* orthorhombic Y3LuN4 (Cmmm): r²SCAN with the gap of HSE06, with independent particles thin-film extinction coefficient (k) at λ = 365 nm 0.89, Re(ñ) of the film at 365 nm 2.62
* monoclinic NiSc2Ge (P21/m): r²SCAN, with independent particles thin-film extinction coefficient (k) at λ = 365 nm 2.21, Re(ñ) of the film at 365 nm 2.27
* perovskite MoCaO3: r²SCAN+U with the gap of HSE06, with independent particles thin-film extinction coefficient (k) at λ = 365 nm 0.36, Re(ñ) of the film at 365 nm 2.68
* Zn2VO4 (Imma): r²SCAN+rVV10 with the gap of HSE06, with independent particles thin-film extinction coefficient (k) at λ = 365 nm 0.12, Re(ñ) of the film at 365 nm 2.35
* orthorhombic InZr4N2 (Cmcm): r²SCAN, with independent particles thin-film extinction coefficient (k) at λ = 365 nm 2.31, Re(ñ) of the film at 365 nm 2.36
* Ho3AsS2 (Immm): r²SCAN, with independent particles thin-film extinction coefficient (k) at λ = 365 nm 0.87, Re(ñ) of the film at 365 nm 2.48
* monoclinic InZnGeAs3 (Cm): r²SCAN, with independent particles thin-film extinction coefficient (k) at λ = 365 nm 1.76, Re(ñ) of the film at 365 nm 3.86
* orthorhombic In5Ag6Ca3 (Immm): r²SCAN, with independent particles thin-film extinction coefficient (k) at λ = 365 nm 2.46, Re(ñ) of the film at 365 nm 1.33